DFT results

crystal, space group, case, theory, remark, result
ZnSiO3, No. 72, "As dopant on a Zn site, sublattice concentration 1/8", r2SCAN, -, net spin moment of the cell 1 μB; largest spin moment on one atom 0.397 μB
La2NTe, No. 66, "Br dopant on a Te site, sublattice concentration 1/8", PBEsol, -, substitution energy -0.2 eV
Rh3Ni4, -, "(001) slab, ≈12-Å-thick layer, film plane {100} in the underlying cubic frame, outermost Rh exchanged for Ru", r2SCAN, -, density of states within about 0.2 eV of the Fermi level 1.176 states/eV per atom; spin polarisation near the Fermi level -19.10 %; largest spin moment on one atom 0.953 μB
Au2Al, No. 36, "neutral vacant Au site (10-fold site), 36-atom supercell, Al-rich conditions", PBEsol, -, formation energy 0.4 eV
Ba2MgPtO6, No. 225, "neutral vacant O site, 30-atom cell, chemical potentials of the pure elements", MACE-MPA-0 (machine-learned potential), -, formation energy 1.8 eV
Y5Bi4Te (100), No. 87, 9.8 Å slab, HSE06, -, work function 3.5 eV
Li2Ti6O13, No. 12, "In dopant on a Ti site (site 2 of 3), sublattice concentration 1/12", PBEsol, doubtful: the cell isn't fully relaxed, net spin moment of the cell 1 μB; largest spin moment on one atom 0.451 μB
ordered Hf0.5Zr0.5Cr2, No. 216, -, HSE06, -, density of states within about 0.4 eV of the Fermi level 0.501 states/eV per atom